Calculated properties

1. Ge₃As₆S [C2/m, #12]: r²SCAN+rVV10 enthalpy of formation -0.10 eV/atom
2. VPdGe [I4̄m2, #119]: r²SCAN K0 131 GPa
3. 2H-WTe2 [P63/mmc], no spin: r²SCAN+rVV10 average volume per atom 25.7 Å³ per atom
4. Ta₂Co₃Ni [R3̄m, #166], (011̄5) surface plane: r²SCAN work function 4.60 eV
5. Mg₆Mo₂O₉ [C2/m, #12]: r²SCAN+U average volume per atom 10.2 Å³ per atom
6. NiSbO(PO₄) [P1̄, #2]: r²SCAN+U+rVV10 average volume per atom 12.0 Å³ per atom
7. V9In2Bi [P-3c1], (20-21) surface: r²SCAN E_surf 1.79 J/m^2
8. K₂Co₂Si₂O₇(O₂) [P1̄, #2]: r²SCAN mass density 2.89 g/cc, cohesive energy (E_coh) 5.02 eV/atom
9. MnNi₆Be₃Si₂ [P4/mmm, #123]: r²SCAN K0 189 GPa
10. Bi₂Mg₈Te₅ [C2, #5], (301̄) surface plane: r²SCAN+rVV10 IP 5.08 eV
11. CuSc₃O₅ [Pm, #6]: r²SCAN average volume per atom 12.6 Å³ per atom
12. K₅Ag₆TbCu₂F₃₂ [C2, #5]: G0W0@r²SCAN (remark: 4f levels left out) G0W0-corrected r2SCAN minimum direct band gap 5.60 eV, G₀W₀/r²SCAN gap difference Eg(direct) − Eg(fundamental) 0.02 eV